Calculated properties

Q: What does rev-vdW-DF2 give for Ti₃Nb₃Ta₂C₆ in Pm (remark: doubtful: it includes the strain energy of another functional's geometry)?
A: The energy of mixing ΔE_mix (reference states: Ti₃TaC₃ and Nb₃TaC₃, both in space group Cmcm) is -11.00 meV atom⁻¹.